Calculated properties

[r2SCAN] La4Au3Ga (space group Pmm2): interband part of Im ε(ω) at a photon energy of 3 eV = 5.4, interband part of Im ε(ω) at a photon energy of 5 eV = 7.7
[r2SCAN] Ba2Ir3PtSb4 (space group P-4m2): interband part of Im ε(ω) at a photon energy of 3 eV = 7.0, interband part of Im ε(ω) at a photon energy of 5 eV = 7.9
[r2SCAN] MnIrPtGa (space group I-4m2): interband part of Im ε(ω) at a photon energy of 0.5 eV = 4.4, interband part of Im ε(ω) at a photon energy of 0.75 eV = 13, interband part of Im ε(ω) at a photon energy of 1 eV = 44, interband part of Im ε(ω) at a photon energy of 1.25 eV = 50, interband part of Im ε(ω) at a photon energy of 1.5 eV = 30, interband part of Im ε(ω) at a photon energy of 2 eV = 30
[r2SCAN] Zr2Al3Si2 (space group C2/m): interband part of Im ε(ω) at a photon energy of 3 eV = 22, interband part of Im ε(ω) at a photon energy of 5 eV = 13
[r2SCAN] Ti9C2O4 (space group P-3c1): interband part of Im ε(ω) at a photon energy of 3 eV = 16, interband part of Im ε(ω) at a photon energy of 5 eV = 6.6
[r2SCAN] Ta2InB (space group P6_3/mmc): interband part of Im ε(ω) at a photon energy of 3 eV = 16, interband part of Im ε(ω) at a photon energy of 5 eV = 12
[r2SCAN] SrRh2Sb (space group R-3m): interband part of Im ε(ω) at a photon energy of 0.5 eV = 20, interband part of Im ε(ω) at a photon energy of 0.75 eV = 33, interband part of Im ε(ω) at a photon energy of 1 eV = 29, interband part of Im ε(ω) at a photon energy of 1.25 eV = 15, interband part of Im ε(ω) at a photon energy of 1.5 eV = 11, interband part of Im ε(ω) at a photon energy of 2 eV = 11
[r2SCAN] W2RuB2 (space group P4/mnc): interband part of Im ε(ω) at a photon energy of 3 eV = 20, interband part of Im ε(ω) at a photon energy of 5 eV = 16
[r2SCAN] SrCu2ZnGa (space group Imm2): interband part of Im ε(ω) at a photon energy of 0.5 eV = 40, interband part of Im ε(ω) at a photon energy of 0.75 eV = 53, interband part of Im ε(ω) at a photon energy of 1 eV = 43, interband part of Im ε(ω) at a photon energy of 1.25 eV = 30, interband part of Im ε(ω) at a photon energy of 1.5 eV = 29, interband part of Im ε(ω) at a photon energy of 2 eV = 16
[r2SCAN] TiIr (space group P4/mmm): interband part of Im ε(ω) at a photon energy of 3 eV = 24, interband part of Im ε(ω) at a photon energy of 5 eV = 15
[r2SCAN] LaRh2GeSi (space group I4mm): interband part of Im ε(ω) at a photon energy of 3 eV = 13, interband part of Im ε(ω) at a photon energy of 5 eV = 9.1
[r2SCAN] Ti2RhIn (space group P4/mmm): interband part of Im ε(ω) at a photon energy of 0.5 eV = 40, interband part of Im ε(ω) at a photon energy of 0.75 eV = 29, interband part of Im ε(ω) at a photon energy of 1 eV = 37, interband part of Im ε(ω) at a photon energy of 1.25 eV = 35, interband part of Im ε(ω) at a photon energy of 1.5 eV = 31, interband part of Im ε(ω) at a photon energy of 2 eV = 24